Simulation summary

Compound; Symmetry; Method; Formation energy [eV/atom]; expt.
C14H16N2S2; P21/c, #14; r²SCAN+rVV10; 0.00; -
Y2ScGa6; P6/mmm; r²SCAN; -0.70; -
sodium cerium tin selenide Na2CeSnSe4; P2/m, #10; r²SCAN+rVV10; -1.36; -
Sc-Rh-Sn compound ScRhSn4; I4/mcm, #140; r²SCAN; -0.36; -
KHg2; Imma; r²SCAN; -0.30; formation enthalpy = -20 kcal/mol (298 K)
C16H14IN3O2; P1, #1; r²SCAN+rVV10; -0.04; -
cesium lithium zinc bromide CsLiZn2Br6; C2/c, #15; r²SCAN+rVV10; -1.34; -
calcium bismuth fluoride Ca2BiF; P21/c, #14; r²SCAN+rVV10; -2.27; -
La-In-Sn compound La3InSn4; Fmm2, #42; r²SCAN; -0.82; -
Ba-Au-Bi compound Ba2AuBi; P4/mmm, #123; r²SCAN+rVV10; -0.93; -
As1 I3 La6 Si2; C2/m, #12; r²SCAN+rVV10; -1.35; -
Zr4CoGe; P4/mcc; r²SCAN; -0.44; -
CsLiPuCl5; C2/c; r²SCAN+U; -2.31; -
CaLa4Bi5; Immm; r²SCAN+rVV10; -1.19; -
C12H16O3; P21, #4; r²SCAN+rVV10; -0.26; -
RbMgMnCl6; C2; r²SCAN+U+rVV10; -1.78; -
La-Cu-Ga-Al compound La5Cu2Ga3Al15; I4mm, #107; r²SCAN; -0.49; -
beta-V3S; -; r²SCAN; -0.63; -
hexagonal europium sesquioxide; -; r²SCAN; -3.11; Eu2O3 (Ia-3): formation enthalpy = -392.3 kcal/mol (298 K)
Rb-Na-Tl-Bi compound Rb3Na2TlBi2; P3m1, #156; r²SCAN+rVV10; -0.40; -
La-Rh-Pt compound La4Rh3Pt; Pmm2, #25; r²SCAN; -0.90; -
Ag-Au-In compound Ag2Au2In; C2/c, #15; r²SCAN; -0.13; -
lithium aluminum sulfide LiAl5S8; F-43m, #216; r²SCAN; -1.30; -
Cl2 Nd2 O8 Ti3; Pbcn, #60; r²SCAN; -3.36; -